* In7Te (space group Fm-3m): r2SCAN meta-GGA average volume per atom 28 Å^3/atom
* V2ScYO8 (space group I-4m2): r2SCAN meta-GGA average volume per atom 13 Å^3/atom